Compound; Space group; System; Theory; Remark; Result
orthorhombic CuGeO3; Pmma; Te substituting for Ge, 1 in 6; MS-PBEl; not the ground state; "net spin moment of the cell 3.909 μB; largest spin moment on one atom 0.665 μB"
tetragonal AlGaMn; P42/mmc, tetragonal; Mn_Al^{0}, calculated in a cell of 24 atoms; PBEsol; doubtful: two programs disagree under PBEsol; net spin moment of the cell 11.9 μB
monoclinic InSc6YN8; C2/m, monoclinic; C_N (next to 4 Sc and 2 Y), 1-in-16 replacement; r²SCAN+rVV10; -; "net spin moment of the cell 1 μB; largest spin moment on one atom 0.572 μB"
monoclinic ordered SrS0.25Se0.75; P2/c, monoclinic; V_Sr^{0} (next to 2 S and 4 Se), calculated in a cell of 32 atoms; DD-PBE0; doubtful; "net spin moment of the cell 0.500 μB; largest spin moment on one atom 0.205 μB"
ZnSnSb2; I-42d; Si substituting for Zn, 1 in 8; r²SCAN0; doubtful; net spin moment of the cell 0.000 μB
beta-Ga2Se3; Cc, monoclinic; Hg_Ga (site 2 of 2), 1-in-20 replacement; r2SCAN; -; "net spin moment of the cell 0.977 μB; largest spin moment on one atom 0.258 μB"
Pd2CrO6; -; Cr_Pd^{0} in a sheet, calculated in a cell of 27 atoms; PBEsol+SOC; -; "net spin moment of the cell 7.998 μB; largest spin moment on one atom 2.036 μB; largest orbital moment on one atom, in size 0.076 μB"
trigonal Zn3Cd2MgS6; P3m1, trigonal; As_S (site 3 of 6), 1-in-24 replacement; r2SCAN; doubtful: the moment doesn't fit the electron count, so bands are partly filled on this k-mesh; "net spin moment of the cell 0.778 μB; largest spin moment on one atom 0.251 μB"
Zn3Ta2O8; C2/c; Cr substituting for Ta, 1 in 4; r2SCAN; -; net spin moment of the cell 1 μB
rhombohedral Al3DyB4O12; R32, rhombohedral; V_O^{0} (site 1 of 3), calculated in a cell of 40 atoms; PBEsol; -; "net spin moment of the cell 10 μB; largest spin moment on one atom 4.715 μB"
Cs2TlRhCl6; Fm-3m; Te substituting for Cl, 1 in 24; PBEsol; -; "net spin moment of the cell 1 μB; largest spin moment on one atom 0.313 μB"
rhombohedral TlRuF6; R-3, rhombohedral; Ir_Ru, 1-in-4 replacement; r2SCAN; -; "net spin moment of the cell 11 μB; largest spin moment on one atom 1.824 μB"
rhombohedral Zn5Mg2S7; R3m, rhombohedral; V_Zn^{0} (site 1 of 5), calculated in a cell of 42 atoms; r2SCAN; -; "net spin moment of the cell 2 μB; largest spin moment on one atom 0.367 μB"
rhombohedral IrSr4O6; R-3c, rhombohedral; Br_O, 1-in-24 replacement; MS1; -; "net spin moment of the cell 3 μB; largest spin moment on one atom 0.632 μB"
orthorhombic SnGeSi10; Pmm2, orthorhombic; In_Sn, 1-in-4 replacement; r²SCAN+rVV10; doubtful; "net spin moment of the cell 0.259 μB; largest spin moment on one atom 0.028 μB"
rhombohedral GaMn3Hf2; R-3m, rhombohedral; Mn_Ga^{0}, calculated in a cell of 24 atoms; HSEsol; doubtful; net spin moment of the cell 33.18 μB
4H-SnS2; P63mc, hexagonal; B_Sn, 1-in-8 replacement; rev-vdW-DF2; -; "net spin moment of the cell 1.001 μB; largest spin moment on one atom 0.203 μB"
monoclinic ordered Ga0.375Al0.625As; Cm, monoclinic; V_Al^{0} (site 4 of 4), calculated in a cell of 32 atoms; r2SCAN; doubtful: the moment doesn't fit the electron count, so bands are partly filled on this k-mesh; "net spin moment of the cell 1.37 μB; largest spin moment on one atom 0.225 μB"
tetragonal Ba2Se3; I41md, tetragonal; As_Se (5-fold site), 1-in-18 replacement; r2SCAN; -; "net spin moment of the cell 1 μB; largest spin moment on one atom 0.323 μB"
MnBiSe2I; C2/m; Si substituting for Bi, 16.7% Si; r²SCAN0; not the ground state; "net spin moment of the cell 29 μB; largest spin moment on one atom 4.603 μB"
tetragonal Tb2Ba3O5Cl2; I4/mmm, tetragonal; Br_Cl, 1-in-4 replacement; TASK; -; "net spin moment of the cell 24 μB; largest spin moment on one atom 5.827 μB"
tetragonal Al2HgS4; I-4, tetragonal; Cd_Al (site 1 of 2), 1-in-10 replacement; PBEsol; -; "net spin moment of the cell 0.982 μB; largest spin moment on one atom 0.091 μB"
SiBi4Se7; P-3m1; Ge substituting for Bi (site 1 of 2), 1 in 12; PBEsol; doubtful; "net spin moment of the cell 0.052 μB; largest spin moment on one atom 0.002 μB"
kieserite-type H2MnSeO5; -; Bi_Mn, 1-in-4 replacement; LDA; not the ground state; "net spin moment of the cell 16 μB; largest spin moment on one atom 4.773 μB"
trigonal Mo3ZrS5Te3; P3m1, trigonal; As_S (site 4 of 5), 1-in-20 replacement; HSEsol; doubtful: the run may have ended in a false, metastable or unconverged electronic or spin state; "net spin moment of the cell 0.766 μB; largest spin moment on one atom 0.125 μB"
tetragonal ordered In0.4Al0.6P; I-4m2, tetragonal; Sn_P (next to 4 In), 1-in-25 replacement; LDA; doubtful; "net spin moment of the cell 0.090 μB; largest spin moment on one atom 0.014 μB"
thortveitite (Sc2Si2O7); -; Na replacing Sc, 1/6 substitution; MS0; -; "net spin moment of the cell 1.999 μB; largest spin moment on one atom 0.304 μB"
α-MoMnO4; -; Co_Mn (site 2 of 2), 1-in-4 replacement; PBEsol; "not the ground state; doubtful: the cell isn't fully relaxed"; "net spin moment of the cell 17.59 μB; largest spin moment on one atom 3.998 μB"
trigonal Cd5MgS4Te2; P3m1, trigonal; Sb_Te (next to 4 Cd), 1-in-8 replacement; TPSSh; doubtful; "net spin moment of the cell 0.000 μB; largest spin moment on one atom 0.000 μB"
tetragonal Cu2SrB2O6; I4/mcm, tetragonal; Sc_Sr, 1-in-4 replacement; r²SCAN+D3(BJ); not the ground state; "net spin moment of the cell 7 μB; largest spin moment on one atom 0.660 μB"
cubic ZnTe; -; vanadium atom occupying a Zn lattice site, doped with 12.5% vanadium; PBEsol; -; "net spin moment of the cell 3 μB; largest spin moment on one atom 2.481 μB"
D022 Al3Nb; -; Co_Al (site 2 of 2), 1-in-27 replacement; r2SCAN; doubtful; net spin moment of the cell 2.455 μB